Simulation summary

- AlN (aluminium nitride), complex of Ti replacing Al and S replacing N (Ti_Al–S_N), charge +1, spin 1/2, about Cs symmetry, nucleus: Al with 3 N at 1.85 to 1.86 Å and 1 S at 2.21 Å, 3.79 Å from the atom with the most spin, mean of 2 alike: HSE06 (remark: the isotropic part lacks core polarization) principal ²⁷Al hyperfine value (smallest in size) 7.36 MHz, principal ²⁷Al hyperfine value (middle in size) 7.76 MHz, principal ²⁷Al hyperfine value (largest in size) 11.3 MHz